Simulation summary

According to r2SCAN meta-GGA, RbLi2YF6 (Pmma) has a net moment of 0.00 μB per atom.